* amorphous SiO2 with a surface Si-CH3 density of 4.1 nm⁻², C atom (in C11H20O2; bonded to 4 C; one of 2 alike) of reacted 2,2,6,6-tetramethyl-3,5-heptanedione (enol) (turned into C12H23O2 (with CH3 from the slab, on Si)), areal coverage of 0.34 per square nanometer: r²SCAN+rVV10 (remark: one small patch, and a learned potential made the glass; other products may be lower) length of the shortest carbon–carbon bond 1.51 Å, longest C–C bond length 1.54 Å, height above the topmost non-hydrogen atom of the adsorbate-free surface 0.0 Å